orthorhombic Bi2S3 (Pccn, #56), +1.6% biaxial strain in the (001) plane / DFT-r2SCAN / strain-induced change in total energy: 1.719 meV atom⁻¹ / average of the two in-plane principal stresses (tension taken as positive): 0.613 GPa
tetragonal Ru3CoAl4 (I4/mmm, #139), +1.5% biaxial strain in the (110) plane, other dimensions held / MACE-MPA-0 (machine-learned potential) / strain-induced change in total energy: 8.153 meV atom⁻¹ / average of the two in-plane principal stresses (tension taken as positive): 6.375 GPa